Computed values

[hybrid DFT (HSE06)] monoclinic HfO2 (P21/c), W on Hf's site next to a vacancy of O, charge -1, spin 3/2, on the O site with 3 Hf at a mean 2.08 Å, about C1 symmetry, nucleus: O with 1 W at 2.02 Å and 2 Hf at 2.02 to 2.09 Å, 2.02 Å from the atom with the most spin: ¹⁷O principal hyperfine coupling constant (smallest in magnitude) = 0.75 MHz, oxygen-17 hyperfine interaction tensor eigenvalue with the middle absolute value = -1.81 MHz, ¹⁷O principal hyperfine coupling constant (largest in magnitude) = 5.34 MHz, core spin-polarisation contribution to A_iso(¹⁷O) = 1.71 MHz
[hybrid DFT (HSE06)] monoclinic ZrO2 (No. 14), Au at the Zr position, charge +2, spin 1/2, about C1 symmetry, nucleus: O with 1 Au at 2.01 Å and 2 Zr at 2.18 to 2.26 Å, 2.64 Å from the atom with the most spin: ¹⁷O principal hyperfine coupling constant (smallest in magnitude) = 0.24 MHz, oxygen-17 hyperfine interaction tensor eigenvalue with the middle absolute value = 0.88 MHz, ¹⁷O principal hyperfine coupling constant (largest in magnitude) = -19.3 MHz, core spin-polarisation contribution to A_iso(¹⁷O) = 5.58 MHz
[hybrid DFT (HSE06)] alpha-Al2O3, Mg–Si complex (Mg_Al–Si_Al), charge -1, spin 1/2, about C1 symmetry, nucleus: O with 1 Si at 1.74 Å and 3 Al at 1.87 to 2.12 Å, 1.74 Å from the atom with the most spin (remark: this charge is never the stable one): ¹⁷O principal hyperfine coupling constant (smallest in magnitude) = -95.2 MHz, oxygen-17 hyperfine interaction tensor eigenvalue with the middle absolute value = -95.8 MHz, ¹⁷O principal hyperfine coupling constant (largest in magnitude) = -120 MHz, core spin-polarisation contribution to A_iso(¹⁷O) = 4.51 MHz